Computed values

At the DFT (r2SCAN) level, the (001) surface of KBaHfWO5N (Imm2) shows a specific surface energy of 0.84 J m⁻². At the DFT (r2SCAN) level, the (101) surface of CdBe3Se4 (P21, no. 4) shows a specific surface energy of 0.42 J m⁻². According to r2SCAN+rVV10, the (0001) surface of CsLa3Eu2 (P-3m1) has a specific surface energy of 0.13 J m⁻². At the DFT (r2SCAN) level, the (221) surface of Cu3Au-type Ag3Au shows a specific surface energy of 1.03 J m⁻². At the r2SCAN+rVV10 level, the (10-1) surface of KNbTe2 (P21/m) shows a specific surface energy of 0.30 J m⁻². At the r2SCAN+rVV10 level, the (110) surface of Tl2CS3 (C2/c, no. 15) shows a specific surface energy of 0.25 J m⁻². At the DFT (r2SCAN) level, the (111) surface of NiB (P42/nmc, no. 137) (ISPIN = 1) shows a specific surface energy of 1.68 J m⁻². At the r2SCAN+rVV10 level, the (103) surface of Tl3ZnCl5 (I4/mcm) (remark: perhaps lowered by a distortion) shows a specific surface energy of 0.31 J m⁻². At the r2SCAN+rVV10 level, the (0001) surface of Ca19Pb3HgSn6As8Se16 (R-3m) shows a specific surface energy of 0.22 J m⁻². According to DFT (r2SCAN), the (01-15) surface of Ca3Ir2 (R-3, no. 148) has a specific surface energy of 0.70 J m⁻². At the DFT (r2SCAN) level, the (001) surface of SrCo2F6 (Cm, no. 8) shows a specific surface energy of 0.55 J m⁻². At the DFT (r2SCAN) level, the (0001) surface of Ti2Nb3N6 (P63/mcm, no. 193) shows a specific surface energy of 2.23 J m⁻². At the DFT (r2SCAN) level, the (01-13) surface of Mg3Al14O24 (P-3m1, no. 164) (remark: may be polar) shows a specific surface energy of 1.86 J m⁻². At the DFT (r2SCAN) level, the (111) surface of Tm3Sc2Ru2 (C2/c, no. 15) shows a specific surface energy of 1.15 J m⁻². At the DFT (r2SCAN) level, the (010) surface of Fe3Ni (Cmmm) shows a specific surface energy of 2.40 J m⁻². At the DFT (r2SCAN) level, the (11-20) surface of Rh5Ge3 (P-3m1) shows a specific surface energy of 1.57 J m⁻². At the DFT (r2SCAN) level, the (12-2) surface of Mg11BeSi12SbAs23 (P1, no. 1) shows a specific surface energy of 0.72 J m⁻². At the r2SCAN+rVV10 level, the (011) surface of RbHTe2O6F2 (P1, no. 1) shows a specific surface energy of 0.25 J m⁻². According to DFT (r2SCAN), the (001) surface of Pd2Cu10AgAu11 (P4mm, no. 99) has a specific surface energy of 0.89 J m⁻². According to DFT (r2SCAN), the (0001) surface of Zr12Au4C9Bi6 (P-31m, no. 162) has a specific surface energy of 0.15 J m⁻². According to r2SCAN+rVV10, the (110) surface of cubic perovskite RbNbO3 has a specific surface energy of 1.04 J m⁻². According to DFT (r2SCAN), the (10-1) surface of TlAgZn14S16 (Cm, no. 8) (remark: may be polar) has a specific surface energy of 0.69 J m⁻². According to DFT (r2SCAN), the (100) surface of NbCu3Po4 (P-43m, no. 215) (remark: may be polar) has a specific surface energy of 0.46 J m⁻². At the r2SCAN+rVV10 level, the (21-2) surface of ZrBr2 (P-1, no. 2) shows a specific surface energy of 0.28 J m⁻². At the DFT (r2SCAN) level, the (11-23) surface of Ba2Pt3Ag8Cd6 (R-3m) shows a specific surface energy of 0.84 J m⁻². According to DFT (r2SCAN), the (001) surface of Ta4WGe3 (I4/mcm) has a specific surface energy of 2.05 J m⁻². According to r2SCAN+rVV10, the (100) surface of Rh2Ge3Te3 (P-1, no. 2) has a specific surface energy of 0.67 J m⁻². According to DFT (r2SCAN), the (0001) surface of TlInS2 (R-3m, no. 166) (remark: may be polar) has a specific surface energy of 0.63 J m⁻². At the r2SCAN+rVV10 level, the (0001) surface of Na2Y2BiTe2 (P-3m1) shows a specific surface energy of 0.18 J m⁻². At the DFT (r2SCAN) level, the (001) surface of Ba2PdAs (P21/m, no. 11) shows a specific surface energy of 0.24 J m⁻². According to r2SCAN+rVV10, the (010) surface of GdCd7Zn8AsTe7Se8 (Cm, no. 8) has a specific surface energy of 0.53 J m⁻². According to DFT (r2SCAN), the (10-10) surface of Th3Pt4 (R-3) has a specific surface energy of 1.28 J m⁻².